Mg2ScSbO6 in #146; r2SCAN; modulus of rigidity (Hill average): 99.74 GPa; E_Hill: 251.3 GPa; c11: 313.8 GPa; c12: 120.9 GPa; c13: 104.3 GPa
WMo3TiC5 in #38; PET-OMat-S (machine-learned potential); modulus of rigidity (Hill average): 189.4 GPa; E_Hill: 473.6 GPa; ν_VRH: 0.250; polycrystalline longitudinal elastic wave velocity vl: 7.869 km s⁻¹; transverse acoustic velocity vT in polycrystalline form: 4.543 km s⁻¹; elastic Debye temperature θD: 686.0 K
In4HgSe3 in #13; PET-MAD-S 1.6 (machine-learned potential); modulus of rigidity (Hill average): 17.11 GPa; E_Hill: 45.06 GPa; ν_VRH: 0.317; polycrystalline longitudinal elastic wave velocity vl: 2.976 km s⁻¹; transverse acoustic velocity vT in polycrystalline form: 1.541 km s⁻¹; elastic Debye temperature θD: 173.7 K
Sn3Ge12Si in P3m1; MACE-MPA-0 (machine-learned potential); modulus of rigidity (Hill average): 31.25 GPa; E_Hill: 80.58 GPa; c11: 104.8 GPa; c12: 44.97 GPa; c13: 37.32 GPa; c33: 125.5 GPa
RbLi2LaCl6 in R-3; SevenNet-l3i5 (machine-learned potential); modulus of rigidity (Hill average): 5.77 GPa; E_Hill: 15.12 GPa; c11: 25.91 GPa; c12: 10.84 GPa; c13: 7.52 GPa; c33: 17.98 GPa
V4AuAlB2 in #187; MACE-MPA-0 (machine-learned potential); modulus of rigidity (Hill average): 52.83 GPa; E_Hill: 138.9 GPa; c11: 170.9 GPa; c12: 93.94 GPa; c13: 93.78 GPa; c33: 230.7 GPa
TaNbC2 in P-3m1; PET-MAD-S 1.6 (machine-learned potential); modulus of rigidity (Hill average): 113.6 GPa; E_Hill: 295.0 GPa; ν_VRH: 0.299; polycrystalline longitudinal elastic wave velocity vl: 6.466 km s⁻¹; transverse acoustic velocity vT in polycrystalline form: 3.463 km s⁻¹; elastic Debye temperature θD: 489.0 K
RhGe4 in #152; r2SCAN; modulus of rigidity (Hill average): 54.55 GPa; E_Hill: 140.2 GPa; c11: 173.3 GPa; c12: 78.77 GPa; c13: 68.66 GPa; c33: 201.9 GPa
Cr3W2 in C2/m; PET-OMat-S (machine-learned potential); modulus of rigidity (Hill average): 117.8 GPa; E_Hill: 305.3 GPa; ν_VRH: 0.296; polycrystalline longitudinal elastic wave velocity vl: 5.631 km s⁻¹; transverse acoustic velocity vT in polycrystalline form: 3.030 km s⁻¹; elastic Debye temperature θD: 422.4 K
MgIrRuMnC in #47; MACE-MPA-0 (machine-learned potential) (remark: not the ground state); modulus of rigidity (Hill average): 91.18 GPa; E_Hill: 235.6 GPa; ν_VRH: 0.292; polycrystalline longitudinal elastic wave velocity vl: 5.637 km s⁻¹; transverse acoustic velocity vT in polycrystalline form: 3.056 km s⁻¹; elastic Debye temperature θD: 430.9 K
Ga5AsSb4 in #82, using the In5AsSb4 cell parameters; PBEsol; modulus of rigidity (Hill average): 22.76 GPa; E_Hill: 47.63 GPa; c11: 45.68 GPa; c12: 2.29 GPa; c13: 4.58 GPa; c33: 43.19 GPa
HgCd3S4 in #160; r2SCAN; modulus of rigidity (Hill average): 16.35 GPa; E_Hill: 45.01 GPa; c11: 88.47 GPa; c12: 49.59 GPa; c13: 43.82 GPa
NbNi7 in Fm-3m; MACE-MPA-0 (machine-learned potential); modulus of rigidity (Hill average): 88.82 GPa; E_Hill: 234.3 GPa; c11: 287.1 GPa; c12: 180.5 GPa; c44: 125.0 GPa; ν_VRH: 0.319
MnAl2GeO6 in #146; HSE06; modulus of rigidity (Hill average): 113.1 GPa; E_Hill: 290.1 GPa; c11: 416.4 GPa; c12: 173.9 GPa; c13: 113.5 GPa; c33: 376.6 GPa
Na2LuScTe4 in P2/m; PET-OMat-S (machine-learned potential); modulus of rigidity (Hill average): 18.04 GPa; E_Hill: 45.41 GPa; ν_VRH: 0.259; polycrystalline longitudinal elastic wave velocity vl: 3.229 km s⁻¹; transverse acoustic velocity vT in polycrystalline form: 1.843 km s⁻¹; elastic Debye temperature θD: 195.5 K
Sr2AgO2I in #166; SevenNet-l3i5+D3(BJ) (machine-learned potential); modulus of rigidity (Hill average): 16.89 GPa; E_Hill: 45.72 GPa; c11: 80.69 GPa; c12: 41.91 GPa; c13: 32.67 GPa; c33: 93.35 GPa
CaP2GeO6 in R-3, on the lattice of CaB2GeO6; MACE-MPA-0 (machine-learned potential); modulus of rigidity (Hill average): 23.89 GPa; E_Hill: 68.76 GPa; c11: 349.1 GPa; c12: 211.2 GPa; c13: 115.1 GPa; c33: 214.8 GPa
Cu7Ag in #225, using the Pd7Ag cell parameters; PBEsol (remark: doubtful); modulus of rigidity (Hill average): 27.84 GPa; E_Hill: 69.22 GPa; c44: 38.62 GPa; ν_VRH: 0.243; polycrystalline longitudinal elastic wave velocity vl: 3.251 km s⁻¹; transverse acoustic velocity vT in polycrystalline form: 1.893 km s⁻¹
Mn3Pb in Pm-3m; r2SCAN (remark: not the ground state; doubtful); modulus of rigidity (Hill average): 26.54 GPa; E_Hill: 70.03 GPa; c11: 90.92 GPa; ν_VRH: 0.319; polycrystalline longitudinal elastic wave velocity vl: 3.435 km s⁻¹; transverse acoustic velocity vT in polycrystalline form: 1.770 km s⁻¹
NaInTiF6 in #149; PET-OMat-S (machine-learned potential); modulus of rigidity (Hill average): 8.26 GPa; E_Hill: 22.00 GPa; c11: 42.08 GPa; c12: 24.13 GPa; c13: 14.19 GPa; c33: 22.77 GPa
Sr2Pd3ZnGa4 in #115, using the Sr2Au3ZnGa4 cell parameters; PET-OMat-S (machine-learned potential); modulus of rigidity (Hill average): 9.40 GPa; E_Hill: 26.57 GPa; c11: 78.26 GPa; c12: 29.28 GPa; c13: 44.65 GPa; c33: 68.27 GPa
Cr4C3O in #65; SevenNet-0 (machine-learned potential) (remark: doubtful: it relaxed to a cell whose proportions differ from the given one's by over 8%); modulus of rigidity (Hill average): 156.7 GPa; E_Hill: 401.2 GPa; ν_VRH: 0.280; polycrystalline longitudinal elastic wave velocity vl: 9.291 km s⁻¹; transverse acoustic velocity vT in polycrystalline form: 5.137 km s⁻¹; elastic Debye temperature θD: 816.6 K
BaCuSO in Pmmm; MACE-MPA-0 (machine-learned potential); modulus of rigidity (Hill average): 25.35 GPa; E_Hill: 67.58 GPa; ν_VRH: 0.333; polycrystalline longitudinal elastic wave velocity vl: 4.503 km s⁻¹; transverse acoustic velocity vT in polycrystalline form: 2.254 km s⁻¹; elastic Debye temperature θD: 274.1 K
Al7PAs4Sb2 in #160; PET-MAD-S 1.6 (machine-learned potential); modulus of rigidity (Hill average): 36.51 GPa; E_Hill: 91.91 GPa; c11: 116.7 GPa; c12: 39.53 GPa; c13: 31.88 GPa; c33: 131.5 GPa